Ge4S2SeTe (space group Pm, no. 6); GW (G0W0@PBE); calculated lowest direct band-gap energy E_dir 1.089 eV